Computed values

Ti2WHfSi4 (Pmm2) | HSE06 | formation energy from the elements -0.35 eV per atom
SnIn2MgN4 (Pmm2) | PBEsol | formation energy from the elements -0.09 eV per atom
MnAu3Cu (C2/c) | PBEsol | formation energy from the elements -0.02 eV per atom
FeCa2O3Cl (P4/nmm) | r2SCAN+D3(BJ) | formation energy from the elements -2.64 eV per atom
cristobalite SiO2 (P41212) | MACE-MPA-0 (machine-learned potential) | formation energy from the elements -2.98 eV per atom; vs experimental value: formation enthalpy = -909.5 kJ/mol, or -3.142 eV/atom (α-cristobalite, 298 K)
RhCsRb2F6 (Fm-3m) | r²SCAN | formation energy from the elements -2.56 eV per atom
Al5Ni4Ti (P4/mmm) | PBEsol | formation energy from the elements -0.63 eV per atom
AlNi4Hf2Mg (P-3m1) | r²SCAN | formation energy from the elements -0.47 eV per atom
Cd3BN3 (P4/mmm) | SevenNet-l3i5 (machine-learned potential) | formation energy from the elements 0.17 eV per atom
Al2Nb4CN (P-31m) | r²SCAN | formation energy from the elements -0.73 eV per atom
BiSeBr (P3m1) | PET-OMat-S+D3(BJ) (machine-learned potential) | formation energy from the elements -0.68 eV per atom
Zn4IrCr (C2/m) | HSE06 (remark: not the ground state) | formation energy from the elements -0.16 eV per atom
Mg3Sn2Se2Te3 (C2/m) | r²SCAN (remark: doubtful: it includes the strain energy of another functional's geometry) | formation energy from the elements -0.78 eV per atom
TiVO4 (I-4m2) | PBEsol | formation energy from the elements -2.77 eV per atom
VRe2S4Se2 (P3m1) | rev-vdW-DF2 | formation energy from the elements -0.49 eV per atom
SnCdAg2SSe3 (Amm2) | MS0 (remark: doubtful: it includes the strain energy of another functional's geometry) | formation energy from the elements -0.27 eV per atom
SnPd2 (P63/mmc) | SCAN (remark: doubtful: it includes the strain energy of another functional's geometry) | formation energy from the elements -0.49 eV per atom
ZnNa2Br4 (Cmmm) | HSE06 (remark: doubtful: it includes the strain energy of another functional's geometry) | formation energy from the elements -1.43 eV per atom
LaSH (P-6m2) | SCAN+rVV10 | formation energy from the elements -1.86 eV per atom
Mg6HgTe7 (I-4m2) | r²SCAN | formation energy from the elements -0.93 eV per atom
OsTlCl6 (R-3m) | LDA (remark: doubtful: it includes the strain energy of another functional's geometry) | formation energy from the elements -0.97 eV per atom
PdCu4Ag (F-43m) | MS-B86bl (remark: doubtful: it includes the strain energy of another functional's geometry) | formation energy from the elements 0.01 eV per atom
ZnSn2MgTe4 (P2/m) | OFR2 (remark: doubtful: it includes the strain energy of another functional's geometry) | formation energy from the elements -0.38 eV per atom
Hg3ZnMg2Sr2Si4 (Cm), Cm atomic arrangement with 50% mixed pairs | r²SCAN | formation energy from the elements -0.21 eV per atom
C10H8I2N2Pd (C2/c) | rVV10 | formation energy from the elements -0.14 eV per atom
Cu2Ag4Au3Sb3 (P3m1) | PBEsol | formation energy from the elements 0.16 eV per atom
Co2Rh3Mo (P-6m2) | r²SCAN | formation energy from the elements -0.02 eV per atom
Ir3Si2 (P-3m1) | PBEsol | formation energy from the elements -0.65 eV per atom
AlSc4CuTe8 (P-42m) | PBEsol | formation energy from the elements -0.66 eV per atom
GaHg2AgSe2S2 (P1) | rVV10 (remark: doubtful: it includes the strain energy of another functional's geometry) | formation energy from the elements -0.30 eV per atom
VZrHf2N4 (Pmmm) | MS1 | formation energy from the elements -1.61 eV per atom
In5Ga2As2Sb5 (R3m) | PET-OMat-S (machine-learned potential) | formation energy from the elements -0.14 eV per atom